First-principles data

crystal & case & method & spin population summed over all B atoms [electrons] & spin population summed over all C atoms [electrons] & spin population summed over all N atoms [electrons] \\
\hline
c-BN & substitutional C on the B site next to substitutional C on the N site (C_B–C_N), net charge +1, electron spin 1/2, roughly Cs local symmetry & PBEsol on HSE06 geometries & 0.14 & 0.19 & 0.66 \\